Task: estimate the GGA-PBEsol result for the magnesium cadmium tin oxide MgCd3Sn4O8 [P3m1, trigonal].
Answer: electron effective mass 0.70 m₀

Q: What does r²SCAN give for 8H-ZnS [P63mc, hexagonal] (+1.2% (0001) biaxial strain)?
A: The electron effective mass is 0.19 m₀.
When unstrained ZnS (hexagonal (C6v)) is measured, the electron mass is 0.28 m_e (single crystal).

Q: What does vdW-DF-C09 give for Li3KH8N4 [I-4, tetragonal]?
A: The electron effective mass is 0.55 m₀.

Task: estimate the GGA-PBEsol result for cubic CsPbBr3 [Pm-3m] (+2.4% uniaxial strain along [110], other dimensions held).
Answer: electron effective mass 0.21 m₀

Task: estimate the r²SCAN result for the gallium aluminum arsenide Ga2Al3As5 [R3m, rhombohedral].
Answer: electron effective mass 0.10 m₀

Task: estimate the GGA-PBE result for the manganese tantalum oxide MnTa2O6 [P42/mnm, tetragonal] (constrained to the MgTa2O6 lattice) (remark: doubtful).
Answer: electron effective mass 1.32 m₀

Task: estimate the r2SCAN+D3(BJ) result for H4ScNF4 [I4/mcm, tetragonal] (P = 6 GPa) (remark: doubtful).
Answer: electron effective mass 0.97 m₀

Task: estimate the DFT-LDA result for a nanosheet of BiSbGa2Te6 (strained +3% along both in-plane axes).
Answer: electron effective mass 0.21 m₀

Task: estimate the GGA-PBEsol result for the scandium aluminum nitride ScAl5N6 [P3m1, trigonal].
Answer: electron effective mass 1.01 m₀

Q: What does GGA-PBEsol give for Sn2CO6 [C2, monoclinic]?
A: The electron effective mass is 0.32 m₀.

Q: What does GGA-PBEsol give for SnSiO4 [P2, monoclinic]?
A: The electron effective mass is 0.48 m₀.

Task: estimate the GGA-PBE result for TiHfGe2O8 [Immm, orthorhombic].
Answer: electron effective mass 0.45 m₀

Q: What does PBEsol+D3(BJ) give for Ge3Sn2SiN8 [Pm]?
A: The electron effective mass is 0.24 m₀.

Q: What does PBE+D3(BJ) give for W4SSe7 [P3m1] (-1.2% biaxial strain in the (0001) plane)?
A: The electron effective mass is 0.46 m₀.

Task: estimate the PBE+D3(BJ) result for Na2H3CO4F [P21/m, monoclinic] (-2% (010) biaxial strain).
Answer: electron effective mass 0.60 m₀

Task: estimate the GGA-PBE result for SnSi3O8 [Cmmm, orthorhombic].
Answer: electron effective mass 0.34 m₀

Q: What does PW91 give for wurtzite GaN [P63mc] (+1% uniaxial strain along [11-20])?
A: The electron effective mass is 0.15 m₀.
As measured, unstrained GaN (wurtzite, P63mc) has an electron mass of 0.2 m_e (at band edge).

Q: What does MS2 give for NbTaScLaO8 [P2, monoclinic]?
A: The electron effective mass is 2.14 m₀.

Q: What does PBE+D3(BJ) give for In2SeS [P21/m, monoclinic]?
A: The electron effective mass is 0.25 m₀.

Q: What does r²SCAN give for Li2AgBi [Cmcm]?
A: The electron effective mass is 0.20 m₀.

Q: What does GGA-PBE give for a nanosheet of Sb2SeTe2?
A: The electron effective mass is 0.10 m₀.

Q: What does GLLB-SC give for ZnCdSSe [Pm] (+2% uniaxial strain along [010], other dimensions held)?
A: The electron effective mass is 0.14 m₀.

Q: What does PBE+U give for gamma-HMnO2?
A: The electron effective mass is 1.61 m₀.

Task: estimate the PBEsol+U result for the lead tin titanium oxide Pb2SnTiO6 [Fm-3m, cubic] (under biaxial strain of -2.25% in the (001) plane, other dimensions fixed).
Answer: electron effective mass 0.26 m₀